{"formula": "amorphous HfO2 surface at a coverage of 6.7 F atoms per nm²", "case": "surface Hf atom (bonded to 4 O and F, and to 2 F of the adsorbate; 3.3 Å below the adsorbate-free surface's top heavy atom) beside reacted NF3 (split into NO (with O from the slab, with no bond to the surface) and 3 × F (on Hf)), coverage 0.84 × 10¹⁴ cm⁻²", "xc": "r2SCAN ΔSCF on r2SCAN+rVV10 geometries", "remark": "its lab check passed, but had no case like this; one small patch, and a learned potential made the glass; the surface is metastable, as it has a lower form; its calibration, in a metal, may not carry over; other products may be lower; less sure for a transition metal in a compound", "Hf 4f7/2 binding energy (referenced to the vacuum level of the adsorbate-free surface, calibrated to one measured line) [eV]": 22.27}